First-principles data

Formula & Space group & Case & Functional & Remark & Result \\
\hline
4H-SiC & P6$_3$mc & molybdenum atom occupying a silicon lattice site, lowest-energy configuration for each charge state & HSE06 & not checked against measurements & relaxation volume in charge state 0 7.3 Å^3; rate of change of formation energy with (001) in-plane biaxial tensile strain at charge 0 -230 meV/%; strain derivative of the defect formation energy under uniaxial tension along [100], charge state 0 -91 meV/% \\
parallel-plate capacitor of wurtzite-type AlN(0001) with both Cr(110) plates grounded & - & 8 cation layers thick, bcc Cr strained to match the film, abrupt interfaces, single domain & spin-polarized r²SCAN+rVV10 on geometries relaxed without spin & the same calculation in HSE06 missed its lab check & Schottky barrier for electrons Φ$_{Bn}$ (P away from the contact) 2.12 eV; electron Schottky barrier height with polarization pointing toward the interface 3.01 eV; Φ$_p$ (P pointing away from the interface) 2.83 eV; p-type Schottky barrier with polarisation pointing towards the interface 1.94 eV \\
In-Zn-O in the amorphous phase (In:Zn at. ratio 2:1) & - & O atom (neighbours Zn at 2.03 Å (which has 4 O), In at 2.16 Å (5 O), In at 2.21 Å (5 O), In at 2.47 Å (6 O); 2.4 Å from the defect) at interstitial H (charge -1; as H on metal; nearest metals In at 1.8 Å, In at 1.9 Å, Zn at 2.9 Å, In at 3.0 Å and Zn at 3.4 Å) & r2SCAN & such values missed their lab check; a learned potential made the glass; usually not the lowest form at this charge; the sign means little, as η is near 1 & ¹⁷O quadrupolar coupling constant C_Q 2.68 MHz; EFG asymmetry parameter η 0.94 \\
wurtzite ZnO with 41.7% Mg on the cation sublattice & - & zero pressure, one Zn$_{28}$Mg$_{20}$O$_{48}$ SQS & r2SCAN & not checked against measurements & a 3.250 Å; unit-cell edge c 5.162 Å \\
TS for the gas-phase reaction of WCl$_5$ with cyclo[NHSiH$_2$NHSiH$_2$] to give W(NHSiH$_2$NHSiH$_2$Cl)Cl$_4$ & - & doublet path; second reactant: a molecular model of a silazane ring of two Si; surface modeled: silicon nitride & ωB97X-D3(BJ) & - & interatomic distance R(W-Cl) of the cleaving bond 2.51 Å; MBO(W–Cl) for the breaking bond 0.55; interatomic distance R(Si-N) of the cleaving bond 2.02 Å; MBO(Si–N) for the breaking bond 0.61; W···N separation in the nascent bond 2.07 Å; Mayer bond order of the forming W-N bond 0.72 \\
Sc_Al + O_N complex at the (10$\bar{1}$0)-plane 180° domain wall in wurtzite AlN & - & IDB*-type inversion domain wall (zigzag), defect in the +1 charge state at (0.333, 0.667, 0) and (-0.333, 0.333, 0) of the non-polar reference cell, areal defect density 1/93 Å⁻², flat-wall migration & r²SCAN+rVV10 & not checked against measurements; uncorrected for its images' field, which can attract the wall & overall migration barrier of the domain wall past the defect in the easier direction 3.316 eV; overall DW propagation barrier across the defect site (harder direction) 3.352 eV \\
the gas-phase abstraction MoF5 + CH3 → MoF4 + CH3F & - & - & ωB97X-D3(BJ) & - & q$_{Hirshfeld}$(Mo) in product 1 1.01 e; new C–F bond length in the second product 1.39 Å; C-F Mayer BO (bond formed, product 2) 0.86; charge on the carbon centre in the second product by Hirshfeld partitioning -0.01 e \\
a-SiO$_2$ (4.1 OH/nm²) & - & reaction O-[C3H9Si]* + Hf(MeCp)2Me(OMe) → O-Hf(MeCp)2(OMe)* + [C3H9Si]Me (Hf(MeCp)2Me(OMe) = methoxo(methyl)bis(methylcyclopentadienyl)hafnium) at a full inhibitor layer of (dimethylamino)trimethylsilane (bound by SiMe3(NMe2) + H* → SiC3H9* + C2H7N; 2.8 per nm²), less one molecule per cell,, 1.45 nm² of surface per supercell & rev-vdW-DF2//r²SCAN+rVV10 & not checked against measurements; a spectator ligand has slipped on or left its metal; one patch of a glass that a learned potential made; the slab has a lower form & ΔE$_r$ for forming the adsorbed products from the non-interacting reactants 0.66 eV \\
first transition state in the aqueous cleavage of the Si-C bond of SiF3-CH2SiH3 (a cluster model of SiC or SiCO) by HF & - & 3 further explicit waters, etchant at 1 mol/L, associative path; at this point: Si-F forms and H transfer & ωB97M-V/SMD//B3LYP-D4 & - & Si-C WBO (bond to leaving group) 0.82; partial charge on the central Si from IAO population analysis 1.98 e; leaving C atom charge (IAO) -1.14 e; WBI of the forming Si–F bond 0.16 \\
BeO & P63mc & extrinsic stacking fault on (0001), repeated every 50 Å & TASK on r²SCAN geometries & not checked against measurements & computed band gap reduction 0.393 eV; valence band maximum relative to that of the perfect crystal 0.072 eV; CBM shift relative to the perfect crystal -0.321 eV \\
F segregated to the Σ75 (3 $\bar{4}$ 0)/(2 $\bar{1}$1 10) asymmetric grain boundary (52.2°) in fcc Cu & - & lowest arrangement found, 8.34 solute atoms per nm² & r2SCAN & not checked against measurements; the solute changed the boundary's structure & average segregation energy per solute atom, referenced to the solute's most stable site in bulk Cu (negative = bound) -1.61 eV \\
freestanding (100)-oriented tetragonal HfO$_2$ (P42/nmc) thin film with a thickness of 10 cation layers & - & indices in the a, b, c = 3.6, 3.6, 5.2 Å setting, adsorbate-free & one-shot HSE06 on r²SCAN+rVV10 orbitals and geometries & not checked against measurements; it may have no barrier to the lower form; only metastable & surface energy σ (mean of both faces) 1.58 J m-2; energy difference E − E$_m$ (m: bulk monoclinic P21/c phase) 519.2 meV per cation \\
hydroxylated rutile SnO2(110), with 4.7 terminal OH and 4.7 bridging OH per nm² & - & reaction O-Sn(NMe2)3* + H2O → O-Sn(NMe2)2(OH)* + HNMe2 (co-reactant's ligand exchange; following O-H* + Sn(NMe2)4 → O-Sn(NMe2)3* + HNMe2; the grafted Sn is bonded to one O and one OH of the surface), 1.29 nm² cell & RPBE//r²SCAN+rVV10 & not checked against measurements; other bonds change too; sensitive to the slab's thickness & overall reaction energy, from separated reactants to separated products -1.55 eV \\
BN & F$\bar{4}$3m & N vacancy, charge state +3 & r2SCAN & a lower structure may have been missed; this charge state may not be the stable one & radial distance r from the vacancy site to each of the 4 nearest B atoms 1.92 Å \\
SiH2Cl2 adsorbed on Ni-terminated δ-Ni2Si(100) (axes b < a < c) precovered with 2.9 PF3 per nm² & - & slab area 1.05 × 10⁻¹⁴ cm² per cell & rev-vdW-DF2 & the layer rearranges into a higher form than its reference, and a lower one may exist; it may split as it lands & shortest Si-Ni distance (adsorbate Si, surface Ni) 2.20 Å; shortest H-Ni distance (adsorbate H, surface Ni) 1.55 Å; shortest Cl-Ni distance (adsorbate Cl, surface Ni) 2.39 Å; maximum Cl-Si bond length within the adsorbate 2.18 Å; maximum Si-H bond length within the adsorbate 1.74 Å \\
gaseous W(SiMe3)F4 & - & name: tetrafluoro(trimethylsilyl)tungsten & ωB97M-V//ωB97X-D3(BJ) & not checked against measurements & adiabatic electron affinity 2.25 eV \\